Task: estimate the RPBE-D3//r2SCAN+rVV10 result for SiMe2(NMe2)2 adsorbed on hydroxylated monoclinic HfO2(001), with 7.6 bridging OH per nm² (coverage 0.95 per nm², intact) (remark: not checked against measurements).
Answer: adsorption energy, defined as E(adsorbate/surface) − E(surface) − E(free adsorbate) -1.06 eV

Q: What does RPBE//rev-vdW-DF2 give for 1,3-cyclohexadiene on (CH3)3CN-precovered Mo(110), 2.9 (CH3)3CN per nm² (1.75 nm² cell, chd: 1,3-cyclohexadiene) (remark: the same calculation in rev-vdW-DF2 missed its lab check on clean surfaces)?
A: The energy of adsorption (negative = exothermic) is 1.33 eV.

Task: estimate the RPBE//rev-vdW-DF2 result for NO on ruthenium(0001) with a chd precoverage of 1.9 per nm² (1.59 nm² cell, chd: 1,3-cyclohexadiene) (remark: the same calculation in rev-vdW-DF2 missed its lab check on clean surfaces).
Answer: energy of adsorption (negative = exothermic) -2.17 eV

Task: estimate the RPBE-D3//r2SCAN+rVV10 result for NH2 adsorbed on α-quartz SiO2(10-10) with 7.6 vicinal silanols per nm² (molecularly adsorbed at 0.76 per nm²) (remark: the same calculation in r2SCAN+rVV10 missed its lab check).
Answer: adsorption energy, defined as E(adsorbate/surface) − E(surface) − E(free adsorbate) -0.49 eV

Task: estimate the optB88-vdW//rev-vdW-DF2 result for SiHCl3* on CH3-precovered Si-terminated t-WSi2(112) (4.8 CH3 per nm²) (simulation cell of 1.24 nm² in the surface plane) (remark: the same calculation in rev-vdW-DF2 missed its lab check on clean surfaces).
Answer: energy of adsorption (negative = exothermic) -0.39 eV and ΔΔE_ads vs. clean surface (positive = weaker binding) 0.12 eV

Task: estimate the r2SCAN+rVV10//rev-vdW-DF2 result for Si-terminated IrSi(011) (axes b < a < c) with 8.9 Cl per nm² preadsorbed plus adsorbed atomic I (simulation cell of 1.57 nm² in the surface plane) (remark: the same calculation in rev-vdW-DF2 missed its lab check on clean surfaces).
Answer: energy of adsorption (negative = exothermic) -2.14 eV and ΔΔE_ads vs. clean surface (positive = weaker binding) 0.53 eV

Q: What does r2SCAN+rVV10//rev-vdW-DF2 give for AlH(CH3)2/acac-covered RuAl(100) (Al-terminated, 2.5 acac/nm²) (1.61 nm² cell, acac: acetylacetonate) (remark: the same calculation in rev-vdW-DF2 missed its lab check on clean surfaces)?
A: The energy of adsorption (negative = exothermic) is -1.96 eV.

Task: estimate the r2SCAN+rVV10//rev-vdW-DF2 result for CH3 adsorbed on Si-terminated CoSi2(111) precovered with 6.3 CH2CHCH2 per nm² (1.12 nm² cell) (remark: the same calculation in rev-vdW-DF2 missed its lab check on clean surfaces; the surface itself rearranges; the search may have missed a lower arrangement of the layer).
Answer: energy of adsorption (negative = exothermic) -1.75 eV and ΔΔE_ads vs. clean surface (positive = weaker binding) 0.58 eV

Q: What does optB88-vdW//rev-vdW-DF2 give for adsorbed CH4 on the silicon-terminated (110) surface of Mo3Si already bearing 7.4 CH3 per square nanometer (simulation cell of 1.35 nm² in the surface plane) (remark: the same calculation in rev-vdW-DF2 missed its lab check on clean surfaces; the layer has a lower arrangement that the search missed)?
A: The energy of adsorption (negative = exothermic) is -0.16 eV and the ΔΔE_ads vs. clean surface (positive = weaker binding) is 0.02 eV.

Task: estimate the rev-vdW-DF2 result for CHCOH adsorbed on the Rh (100) facet (remark: this method missed its lab check).
Answer: energy of adsorption (negative = exothermic) -4.00 eV and formation energy taking CH4(g), H2O(g) and H2(g) as reference states 1.50 eV

Q: What does RPBE//rev-vdW-DF2 give for adsorbed (CH3)3CNH2 on Ir(111) bearing 1.9 preadsorbed 1,1,1,5,5,5-hexafluoroacetylacetonate (hfac) groups per nm² (1.61 nm² cell, hfac: hexafluoroacetylacetonate) (remark: the same calculation in rev-vdW-DF2 missed its lab check on clean surfaces)?
A: The energy of adsorption (negative = exothermic) is 0.17 eV.

Task: estimate the r2SCAN+rVV10 result for Cl2 on rutile SnO2(110) with a fluorinated surface of 4.7 terminal and 4.7 bridging F per nm² (molecularly adsorbed at 0.78 per nm²) (remark: not checked against measurements; the gap nearly closes, so it's sensitive to the cell and method; depends on the slab's thickness).
Answer: adsorption energy, defined as E(adsorbate/surface) − E(surface) − E(free adsorbate) -0.35 eV

Task: estimate the RPBE-D3//r2SCAN+rVV10 result for ZnEt2 adsorbed on graphite(0001) (molecularly adsorbed at 0.77 per nm²) (remark: not checked against measurements).
Answer: adsorption energy, defined as E(adsorbate/surface) − E(surface) − E(free adsorbate) -0.56 eV

Q: What does HSE06-D3//r2SCAN+rVV10 give for MoO2Cl2 on the fluorinated anatase TiO2(001) surface (terminal F, 4.7 per nm²) (molecularly adsorbed at 0.78 per nm²) (remark: not checked against measurements; the real surface's reconstruction is left out)?
A: The adsorption energy, defined as E(adsorbate/surface) − E(surface) − E(free adsorbate) is -1.49 eV.

Task: estimate the rev-vdW-DF2 result for Ti(N(CH3)2)2Cl2 adsorbed on Si-terminated C54-TiSi2(111) precovered with 13.9 H per nm² (simulation cell of 1.36 nm² in the surface plane) (remark: this method missed its lab check on clean surfaces; the surface itself rearranges; may include a further rebuilding of the surface).
Answer: energy of adsorption (negative = exothermic) -0.67 eV

Task: estimate the rev-vdW-DF2//r2SCAN+rVV10 result for B2H6 adsorbed on bare GaN(10-10) (coverage 1.01 per nm², intact) (remark: not checked against measurements; at best metastable, as a reacted form is lower in r2SCAN+rVV10).
Answer: adsorption energy, defined as E(adsorbate/surface) − E(surface) − E(free adsorbate) -0.61 eV